With r²SCAN with HSE06's shift, we obtain for non-crystalline Sb₄₉S₃₂Ge₁₉ (remark: a learned potential made the glass) an optical constant n at 1550 nm of 4.620.

With r2SCAN, we obtain for non-crystalline In₂O₃-Ga₂O₃-SiO₂-GeO₂ (molar ratio 21.8:19:38:21.1) (remark: a learned potential made the glass) a low-frequency dielectric constant of 10.1.

Calculations on non-crystalline ZrO₂-HfO₂-GeO₂ (molar ratio 41:37:22) with r2SCAN (remark: a learned potential made the glass) yield a low-frequency dielectric constant of 18.1.

Calculations on non-crystalline N₅₅Si₄₅ (ρ = 2.895 g/cm³) with r²SCAN with HSE06's shift (remark: a learned potential made the glass; this method failed a lab check: refractive index) yield an optical constant n at 633 nm of 2.195.

Calculations on non-crystalline Se₅₃Si₃₇Ge₁₀ with r²SCAN+rVV10 (remark: a learned potential made the glass) yield a density ρ of 3.529 g/cm³, a Young modulus of 26.2 GPa, a mean coordination number (MCN) of 2.91, an average bond distance of 2.343 Å and an E_form of -0.249 eV/atom.

Calculations on amorphous Ta40Hf35Mg25 oxide with r²SCAN+rVV10 (remark: a learned potential made the glass) yield a density ρ of 7.653 g/cm³, a Young modulus of 127 GPa, an average number of nearest neighbors per cation of 5.78, an average bond distance of 2.031 Å and an E_form of -3.27 eV/atom.

Calculations on non-crystalline In₂O₃-SnO₂-Al₂O₃ (molar ratio 53.7:37.4:8.9) with r²SCAN with HSE06's shift (remark: a learned potential made the glass) yield an optical constant n at 633 nm of 2.062.

Calculations on non-crystalline SiO₂-La₂O₃-Al₂O₃ (molar ratio 66.7:22.7:10.7) with r²SCAN with HSE06's shift (remark: a learned potential made the glass) yield an optical constant n at 633 nm of 1.719.